Calculations on a (11-20) film of MnCuGa (about 8 Å thick, with Ni for the outermost Cu) with DFT-PBEsol yield a magnetization M of 1.16 μ_B/atom.
With DFT (LDA), we obtain for Mn2FeCoAl2 (P4mm) a magnetization M of 0.57 μ_B/atom.